## a-HfO$_{2}$ with OH coverage of 6.7 nm⁻², C atom (in a molecule with no bond to the surface; bonded to 2 C; one of 2 alike) of intact adsorbed 3-hexyne, surface coverage 0.84 nm⁻²
HSE06 ΔSCF on r2SCAN+rVV10 geometries results
remark: its lab check passed, but had no case like this; one small patch, and a learned potential made the glass
C 1s binding energy (referenced to the vacuum level of the adsorbate-free surface, calibrated to one measured line): 289.24 eV